## manganese disilicide (P4/mmm, #123)
r2SCAN results
average volume per atom: 12.8 Å3/atom

## magnesium boron nitride (P4/mmm, #123), +3% biaxial strain in the (001) plane, other dimensions held
HSE06 results
theoretical bandgap: 1.05 eV